We ran rev-vdW-DF2 on CH3C(C)CH adsorbed on Si-terminated TaSi2(10-12) and found that its shortest adsorbate-to-substrate C–Si bond distance is 1.87 Å, its shortest adsorbate-to-substrate C–Ta bond distance is 2.21 Å, its longest carbon-carbon bond length in the adsorbate is 1.51 Å and its C–H bond length in the adsorbate is 1.10 Å.

When CH2CHCH2 on the Si-terminated PtSi(011) surface (axes b < a < c) is calculated with rev-vdW-DF2, the shortest adsorbate-to-substrate C–Si bond distance is 1.90 Å, the shortest adsorbate-to-substrate C–Pt bond distance is 2.35 Å, the longest carbon-hydrogen bond length in the adsorbate is 1.10 Å and the d(C–C) in the adsorbate is 1.52 Å.

When C2 on Si-terminated Mo3Si(110) is calculated with rev-vdW-DF2, the shortest adsorbate-to-substrate C–Si bond distance is 1.81 Å, the shortest adsorbate-to-substrate C–Mo bond distance is 2.19 Å and the d(C–C) in the adsorbate is 1.34 Å.

We ran rev-vdW-DF2 on CH3CHNHCH3 adsorbed on Ni-terminated δ-Ni2Si(100) (axes b < a < c) and found that its shortest adsorbate-to-substrate C–Si bond distance is 1.98 Å, its shortest adsorbate-to-substrate N–Ni bond distance is 1.98 Å, its d(C–C) in the adsorbate is 1.52 Å and its longest carbon-nitrogen bond length in the adsorbate is 1.50 Å.

When cyclo[CH2CH2CH2CH2CH] adsorbed on Co/Si-terminated CoSi(100) is calculated with rev-vdW-DF2, the shortest adsorbate-to-substrate C–Si bond distance is 1.95 Å, the shortest adsorbate-to-substrate H–Co bond distance is 1.84 Å and the longest carbon-carbon bond length in the adsorbate is 1.55 Å.

We ran rev-vdW-DF2 on CH2C(C)CH2 adspecies on the Si termination of tetragonal MoSi2(112) and found that its shortest adsorbate-to-substrate C–Si bond distance is 1.86 Å, its shortest adsorbate-to-substrate C–Mo bond distance is 2.29 Å, its longest carbon-carbon bond length in the adsorbate is 1.52 Å and its longest carbon-hydrogen bond length in the adsorbate is 1.11 Å.

When CH3NC(CH2)N on Si-terminated NiSi2(111) is calculated with rev-vdW-DF2, the shortest adsorbate-to-substrate C–Si bond distance is 2.08 Å, the shortest adsorbate-to-substrate N–Si bond distance is 1.74 Å, the shortest adsorbate-to-substrate N–Ni bond distance is 2.12 Å, the d(C–C) in the adsorbate is 1.48 Å and the longest carbon-nitrogen bond length in the adsorbate is 1.46 Å.

When CH3CH(CH3)NCH adsorbed on the Ni/Si-terminated NiSi(111) surface is calculated with rev-vdW-DF2, the shortest adsorbate-to-substrate C–Si bond distance is 1.94 Å, the shortest adsorbate-to-substrate N–Si bond distance is 1.77 Å, the longest carbon-nitrogen bond length in the adsorbate is 1.47 Å and the longest carbon-carbon bond length in the adsorbate is 1.53 Å.

When CH2C(CH)CCH on CsCl-type RuSi(110) terminated by both Ru and Si is calculated with rev-vdW-DF2, the shortest adsorbate-to-substrate C–Si bond distance is 1.86 Å, the shortest adsorbate-to-substrate C–Ru bond distance is 2.11 Å, the longest carbon-hydrogen bond length in the adsorbate is 1.10 Å and the longest carbon-carbon bond length in the adsorbate is 1.47 Å.

We ran r2SCAN+rVV10 on CH3 adsorbed on bare CoSi2(111), ending in a Si-Co-Si trilayer (coverage 0.91 per nm², intact) and found that its shortest C(adsorbate)-Si(surface) bond length is 1.89 Å and its maximum change in C–H bond length upon adsorption is 0.014 Å.

We ran rev-vdW-DF2 on CNH adsorbed on Sc/Si-terminated ScSi(010) (axes c < a < b) and found that its shortest adsorbate-to-substrate C–Si bond distance is 1.89 Å, its shortest adsorbate-to-substrate C–Sc bond distance is 2.29 Å, its shortest adsorbate-to-substrate N–Sc bond distance is 2.23 Å, its C–N bond length in the adsorbate is 1.43 Å and its N–H bond length in the adsorbate is 1.03 Å.

We ran rev-vdW-DF2 on CHCHCHCCH adsorbed on Si-terminated MnP-type RhSi(011) (axes b < a < c) and found that its shortest adsorbate-to-substrate C–Si bond distance is 1.85 Å, its shortest adsorbate-to-substrate C–Rh bond distance is 2.22 Å, its longest carbon-hydrogen bond length in the adsorbate is 1.11 Å and its longest carbon-carbon bond length in the adsorbate is 1.50 Å.

When CHCHCHCHCC adspecies on the Si termination of tetragonal WSi2(112) is calculated with rev-vdW-DF2 (remark: the surface itself rearranges), the shortest adsorbate-to-substrate C–Si bond distance is 1.84 Å, the shortest adsorbate-to-substrate C–W bond distance is 2.26 Å and the longest carbon-carbon bond length in the adsorbate is 1.45 Å.

We ran rev-vdW-DF2 on adsorbed CH2CHC on the Si termination of C49-TiSi2(021) (indexed with a < c < b) and found that its shortest adsorbate-to-substrate C–Si bond distance is 1.87 Å, its shortest adsorbate-to-substrate C–Ti bond distance is 2.20 Å, its longest carbon-carbon bond length in the adsorbate is 1.50 Å and its longest carbon-hydrogen bond length in the adsorbate is 1.11 Å.

When SiC on Si-terminated NbSi2(10-12) is calculated with rev-vdW-DF2, the shortest adsorbate-to-substrate C–Si bond distance is 1.87 Å, the shortest adsorbate-to-substrate C–Nb bond distance is 2.30 Å, the shortest bond between an Si atom of the adsorbate and an Si atom of the surface is 2.44 Å, the shortest adsorbate-to-substrate Si–Nb bond distance is 2.61 Å and the C–Si bond length in the adsorbate is 1.86 Å.

When CCHCHCHCHC adsorbed on Si-terminated Mo5Si3(110) is calculated with rev-vdW-DF2, the shortest adsorbate-to-substrate C–Si bond distance is 1.84 Å, the shortest adsorbate-to-substrate C–Mo bond distance is 2.36 Å and the longest carbon-carbon bond length in the adsorbate is 1.44 Å.